formula; space group; case; method; remark; mean electron effective mass [m_e]
monoclinic cadmium metasilicate; -; +2% [010] uniaxial strain, lateral dimensions fixed; HSEsol; -; 0.38
ZnCdGe2P2As2; C2; +4.5% shear strain between [010] and [100]; DFT (PBEsol); doubtful: the gap is so narrow that the bands may be inverted; 0.04
orthorhombic ordered Al₀.₈In₀.₂P₀.₄Sb₀.₆; Imm2; +1.5% strain applied along the [001] axis; vdW-DF2; doubtful: the gap is so narrow that the bands may be inverted; 0.05
monoclinic YSc₂Al₂N₅; C2/m; biaxially strained by +1% in the (001) plane, cell otherwise fixed; DFT (PBEsol); -; 0.37
γ-tellurium dioxide; -; +2.25% shear deformation between [010] and [100]; DFT (PBEsol); -; 0.59
orthorhombic Na₂SnI₄; Cmmm; -; DFT-LDA; -; 0.38
orthorhombic AlB₄P₅; Imm2; -; r2SCAN meta-GGA; doubtful; 0.31
monoclinic GaAlBP₃; Cm; -; r2SCAN meta-GGA; -; 0.36
beta-germanium nitride; P6₃/m; +2% equibiaxial strain in (112̄0); HSE06 hybrid DFT; -; 0.26
monoclinic CsAgAu₂Se₂; C2/m; -; r2SCAN meta-GGA; doubtful; 0.37
monoclinic C₄H₇N₃Se₂; P2₁/c; -; r²SCAN+rVV10; doubtful: the cells may differ in a second way, such as a distortion that only some of them made, so their differences needn't come from the stated change; 0.54
monoclinic Y₂Sc₂InN₅; C2/m; -; DFT (PBEsol); doubtful; 0.31
CaSnSb2O8; C2/m; on the lattice of SrSnSb2O8; DFT (PBEsol); -; 0.31
tetragonal Cs₂NiBrCl₅; I4mm; +1.2% equibiaxial strain in (001); DFT (PBEsol); doubtful; 0.97
monoclinic ordered K₀.₅Na₀.₅NbO₃; Cm; -; DFT-LDA; doubtful; 0.38
trigonal RbMgBiCl₆; P312; -; DFT-LDA; -; 1.10
GeTiO3; P4mm; -; SCAN; doubtful; 1.29
rhombohedral RbOsF₆; R3̄m; -; LAK; -; 5.21
triclinic C₉H₄Cl₃IO; P1̄; -; HSE06+D3(BJ); -; 2.39
monoclinic C₈H₁₈N₂Te₄; C2/m; -; mBEEF; -; 1.32
orthorhombic KAsF₄; Pmn2₁; -; r2SCAN meta-GGA; -; 1.62
KHS; Pmc21; -; DFT (PBEsol); -; 0.50
monoclinic C₁₄H₄Te₁₂; P2₁; -; HSE06+D3; doubtful; 5.11
triclinic ordered LiIn₀.₅Al₀.₅Se₀.₇₅S₁.₂₅; P1; -; DFT (PBEsol); -; 0.31
monoclinic C₁₂H₃₂N₂Se₉; C2; -; HSE06+D3(BJ); -; 3.84
AgCN; R3m; +1% biaxial strain in the (11-20) plane; HSE06+D3; -; 0.68
triclinic C₆H₅BrN₂; P1̄; -; r²SCAN+D3(BJ); doubtful; 6.61
trigonal Ca₂MnI₆; P3̄1m; -; DFT-LDA; doubtful; 2.34
monoclinic C₃H₉ClSn; P2₁/m; 1 GPa; DFT-LDA; -; 1.22
monoclinic MgCd₃Zn₂Se₆; Cm; -; PBEsol+D3(BJ); -; 0.09
BaZrHf2O7; C2; on the lattice of BaZrTi2O7; r2SCAN meta-GGA; -; 0.51
Pt5S8Se2; P-3m1; -; DFT-LDA; -; 0.26